Computed values

Compound, Symmetry, Case, Functional, Remark, Result, experiment
LaYO2Te, Cmcm, -, r2SCAN, -, calculated smallest direct gap 2.31 eV, -
Rb2SbCl5, I4mm, -, r²SCAN+rVV10, -, "maximum thickness-extensional electromechanical coupling k_t² 0.3 %; largest d33 over all crystal orientations 2.8 pC/N; e33,max 0.07 C/m2; largest thin-film transverse piezoelectric coefficient e31,f 0.05 C/m2; g33,max 45.8 mV m/N; max. harvester FoM e31,f²/ε 0.0 GPa", -
Li2AuAlP2, Ibam, -, r²SCAN+rVV10, -, calculated band gap 0.77 eV, -
vacancy-ordered double perovskite Rb2HfBr6, -, -, r²SCAN+rVV10, -, volume 32.8 A^3/atom, -
Li3CuBr3Cl, P3m1, -, a switching path (energies and Berry phases in r²SCAN+rVV10), -, ideal switching field 20.2 MV/cm, -
γ-GeSi2N4, -, -, time-dependent r²SCAN, -, main peak position of the TDDFT energy-loss function 25.6 eV, -
BaSb3Te4, Pm-3m, -, PBEsol, -, net magnetization 0.00 Bohr magnetons per atom, -
Ba2AcNb7O17, P2/m, "wavelength: 555, thickness: 200", "r²SCAN, for the best-conducting or the mean polarisation", above a zero of ε1 at 1.43 eV that is too damped to count, lowest plasmon energy for the most conductive or the average polarisation 13.55 eV, -
layered LiFeO2, -, -, "a learned potential, at 300 K with vibrations, on a structure that the potential relaxed and DFT didn't", -, volume at 300 K from a machine-learned potential including vibrational effects 9.12 A^3/atom, -
KNa2Cu3Bi2, R-3m, -, r2SCAN, -, net magnetization 0.00 Bohr magnetons per atom, -
ScTiAl6, Fm-3m, -, PBEsol, -, electron-phonon-coupling-weighted log-average phonon energy 27.1 meV; electron–phonon coupling constant times mean square phonon energy 224 meV², -
NaTe2O6, C2/m, -, PBEsol, -, volume 15.6 A^3/atom, -
La2Zn2I, R-3m, -, r2SCAN, -, rms group velocity of electrons at the Fermi energy 1.99 10⁵ m/s; intermediate-to-minimum plasma frequency ratio 2.3, -
Sc2OsZn, Fm-3m, -, r2SCAN, -, formation enthalpy -0.47 eV atom⁻¹, -
YBO2Se, Cmc21, -, r2SCAN, -, bulk modulus B0 57 GPa, -
Cs2NaCoCl6, Fm-3m, -, r²SCAN+rVV10, -, net magnetization 0.00 Bohr magnetons per atom, -
AgAt, Fm-3m, -, r²SCAN+rVV10, -, ρ 8.77 g/cm3; energy above the lowest-energy combination of other phases 33 meV/atom, -
YScS2, R-3m, -, r2SCAN, -, net magnetization 0.00 Bohr magnetons per atom, -
Y4N2S3, P-3m1, -, r²SCAN+rVV10, -, ρ 4.45 g/cm3; energy above the lowest-energy combination of other phases 244 meV/atom; cohesive energy (E_coh) 6.05 eV atom⁻¹, -
Mg2Ir3Ge, P-3m1, -, r2SCAN, -, net magnetization 0.00 Bohr magnetons per atom, -
Sc4Se4S, P-1, -, r2SCAN, -, photon-energy span of the optically clear window above the lowest-lying plasmon mode 0.00 eV; hyperbolic bandwidth 0.00 eV; CIELAB chroma 14; CIE 1976 lightness (L*) 49; CIELAB red–green component -2; b* component in CIE L*a*b* color space -14, -
LuThS2, R-3m, -, PBEsol with the coupling to phonons, -, Sommerfeld constant γ 6.35 mJ/(mol K²), -
K2TiO3, Pna21, -, r²SCAN+rVV10, -, ρ 2.72 g/cm3; energy above the lowest-energy combination of other phases 41 meV/atom; cohesive energy (E_coh) 5.21 eV atom⁻¹, K2TiO3 (Cmcm): density = 3.1 g/cm³
RbAcO2, P63/mmc, -, HSE06, -, net magnetization 0.00 Bohr magnetons per atom, -